When the band of the O-C stretch of CH2 bonded to C and O (mixed with the C-C stretch of CH3 bonded to C; one mode per cell) at the reacting site after the step O-H* + SiMe3(OEt) → O-SiMe2(OEt)* + CH4 on amorphous SiO2 with 4.1 OH per nm² (1.5 nm² cell) is calculated with DFT-PBEsol (remark: such values missed their lab check in r2SCAN+rVV10; one small patch, and a learned potential made the glass; the product may have lower forms), the vibrational frequency in the harmonic approximation is 1040 cm-1.